DFT results

Calculations on SmRh2Si2 (space group I4/mmm) with r2SCAN meta-GGA yield a wavelength (dip in reflectance) of 440 nm and a reflectance (dip in reflectance) of 37 %.

Calculations on TlBi2Cl7 (space group P-1) with r²SCAN+rVV10 yield an electron density of states mass of 2.3 m_e, an effective density of conduction states at 300 K of 8.5e+19 per cm³, a distance to the next conduction band of 0.31 eV, a hole mass of 1.9 m_e, a hole density of states mass of 2.8 m_e and an effective density of valence states at 300 K of 1.2e+20 per cm³.

Calculations on LiAg2PdBr6 (space group P1) with HSE06 hybrid DFT yield a computed band gap of 1.20 eV.

With r2SCAN meta-GGA, we obtain for Zr9Re4P (space group P63/mmc) a field gradient Vzz (P) of -2.35 ×10²¹ V/m² and a field gradient's asymmetry (P) of 0.00.

With r2SCAN meta-GGA, we obtain for Na7Al(CO3)2(HCO3)2F4 (space group P-1) an electrons per atom (filled shells, Al 3p) of 0.6, a band centre from the valence band top (filled shells, Al 3p) of -5.41 eV, an electrons per atom (filled shells, H 1s) of 0.4, a band centre from the valence band top (filled shells, H 1s) of -8.06 eV, an electrons per atom (filled shells, C 2p) of 1.4 and a band centre from the valence band top (filled shells, C 2p) of -5.80 eV.

With r²SCAN+rVV10, we obtain for NbOBr2Cl (space group C2) a field gradient Vzz (Nb) of -20.2 ×10²¹ V/m², a field gradient's asymmetry (Nb) of 0.27, a quadrupole coupling size (Nb) of 156 MHz, a highest NQR line (Nb) of 25.9 MHz, a field gradient Vzz (O) of -1.63 ×10²¹ V/m² and a field gradient's asymmetry (O) of 0.49.

Calculations on CdGa2Po4 (space group I-4) with r²SCAN+rVV10 yield a formation energy of -0.25 eV/atom.

With r2SCAN meta-GGA, we obtain for Gd2YMg3RhIr2 (space group Amm2) a volume of 20.6 Å³/atom.

With r2SCAN meta-GGA, we obtain for Ca2PdAu3Al4 (space group P-4m2) a unscreened plasma energy of free electrons of 5.04 eV, a least unscreened plasma energy over polarisations of 3.45 eV, a lowest plasmon of 11.55 eV, a plasmonic quality −ε1/ε2 at 633 nm of 1.1, a sunlight absorbed by an opaque piece of 28 % and a daylight through a 10 nm film of 34 %.

With r²SCAN+rVV10, we obtain for Sr2US4 (space group Pbam) an electrons per atom (filled shells, U 6d) of 2.3, an electrons per atom (filled shells, U 5f) of 2.9, a band centre from the valence band top (filled shells, U 5f) of -0.95 eV, an electrons per atom (filled shells, S 3p) of 4.9 and a band centre from the valence band top (filled shells, S 3p) of -2.93 eV.

Calculations on Y5Ag4Au (space group P4/mmm) with r2SCAN meta-GGA yield a states at the Fermi level of 0.55 per eV per atom.

Calculations on Pd5Pt2Zn (space group Pbam) with r2SCAN meta-GGA yield a colour CIELAB (L*) of 87, a colour CIELAB (a*) of 1, a colour CIELAB (b*) of 4 and a colour CIELAB (C*) of 4.

Calculations on TiMnCu4Zn2 (space group P4/mmm) with r2SCAN meta-GGA yield a magnetic moment of 0.00 μB/atom.

Calculations on Rb3SbAt (space group C2/m) with r²SCAN+rVV10 yield an electrons per atom (filled shells, Rb 4p) of 6.0, a band centre from the valence band top (filled shells, Rb 4p) of -12.81 eV, an electrons per atom (filled shells, Sb 5s) of 1.8, a band centre from the valence band top (filled shells, Sb 5s) of -8.07 eV, an electrons per atom (filled shells, Sb 5p) of 4.4 and a band centre from the valence band top (filled shells, Sb 5p) of -1.16 eV.

With r2SCAN meta-GGA, we obtain for La2AgGa3Al4 (space group P-4m2) a field gradient Vzz (La) of -4.01 ×10²¹ V/m², a field gradient's asymmetry (La) of 0.73, a quadrupole coupling size (La) of 20.0 MHz, a highest NQR line (La) of 4.04 MHz, a field gradient Vzz (Ag) of -8.43 ×10²¹ V/m² and a field gradient's asymmetry (Ag) of 0.00.

Calculations on LaRuGa4 (space group Cmcm) with r2SCAN meta-GGA yield an interband ε2 (3 eV) of 12 and an interband ε2 (5 eV) of 8.0.

With r2SCAN meta-GGA, we obtain for Tb2CoGe2 (space group C2/m) a mean Bader charge (Tb) of 1.47 e, a mean Bader charge (Co) of -0.62 e and a mean Bader charge (Ge) of -1.16 e.

With r2SCAN meta-GGA, we obtain for NbPd2Au6 (space group C2/m) a states at the Fermi level per eV per atom of its element (Nb 4d) of 2.20, a states at the Fermi level per eV per atom of its element (Pd 4d) of 0.45 and a states at the Fermi level per eV per atom of its element (Au 5d) of 0.15.

With r2SCAN meta-GGA, we obtain for La2YSi2 (space group P4/mbm) a volume of 27.1 Å³/atom.

With r²SCAN + SOC, we obtain for NaBiCdO4 (space group Imma) a valence spin splitting of 0.00 meV, a valence spin splitting coefficient α of 0.00 eV Å, a conduction spin splitting of 0.00 meV and a conduction spin splitting coefficient α of 0.00 eV Å.

With r2SCAN meta-GGA, we obtain for RaCu2S2 (space group I4/mmm) a nearest neighbours (Cu–S) of 2.40 Å and a nearest neighbours (Ra–S) of 3.35 Å.

Calculations on Ba5Ge2Si (space group I4/mcm) with r2SCAN meta-GGA yield a resistivity times mean free path along worst axis of 178 ×10⁻¹⁶ Ω m².

With r2SCAN meta-GGA, we obtain for Ti12Zn3Sn (space group Pmmm) a largest spin moment within a sphere of 0.45 μB.

Calculations on La6Pd13Zn4 (space group Im-3m) with r2SCAN meta-GGA yield a nearest neighbours (Pd–Zn) of 2.66 Å and a nearest neighbours (La–Pd) of 2.96 Å.

With r²SCAN+rVV10, we obtain for Sr3Ce2UAs6 (space group C2/m) a states at Fermi level with spin-orbit coupling of 0.90 per eV per atom.

Calculations on HgBi2 (space group C2/c) with r²SCAN+rVV10 yield a bulk modulus of 39 GPa.

Calculations on ScCmCl6 (space group C2) with r²SCAN+rVV10 yield an energy above hull of 58 meV/atom, a cohesive energy of 4.54 eV/atom, a density of 3.66 g/cm³, a net moment of 7 μB per formula unit and a formation energy with spin-orbit coupling of -2.502 eV/atom.

With r²SCAN+rVV10, we obtain for CaLaCuSe3 (space group Cmcm) a bulk modulus of 51 GPa.

With r²SCAN+rVV10 shifted to the HSE06 gap, we obtain for Cs3RhO3 (space group Cmcm) a refractive index at long wavelengths of 1.93, an electronic permittivity of 3.72, a refractive index at 589 nm of 2.00, a birefringence at long wavelengths of 0.133, a birefringence at 589 nm of 0.149 and an onset of direct absorption at 1 per μm of 2.66 eV.

Calculations on Mn2O(PO4) (space group C2/c) with r²SCAN+U yield a nearest neighbours (P–O) of 1.53 Å and a nearest neighbours (Mn–O) of 1.89 Å.

Calculations on FrCu(SO4)2 (space group P-1) with r2SCAN meta-GGA yield a formation energy of -1.39 eV/atom.

With r²SCAN+rVV10, we obtain for ordered Ba0.6Sr0.4Cl2 (space group R-3m) a formation energy of -2.97 eV/atom.